Calculated properties

Q: What does r²SCAN give for an O atom (bonded to 1 In, 2 Ga and 1 Zn; to 2 In and 1 Ga without the defect; 2.57 Å from the defect) at an O vacancy holding one H (charge -1; as H on metal; the missing O was bonded to 2 In and 1 Ga; nearest metals Zn at 1.5 Å, In at 1.9 Å, Zn at 2.1 Å, Zn at 2.6 Å and Ga at 3.0 Å) in a-InGaZnO$_4$ (cooling rate 270 K/ps) (remark: such values missed their lab check; a learned potential made the glass; metals trap two of the electrons, and in HSE06 such forms are almost never as stable as charge +1; includes a lasting rearrangement of the glass)?
A: The C_Q(¹⁷O) is -1.77 MHz and the quadrupolar asymmetry is 0.80.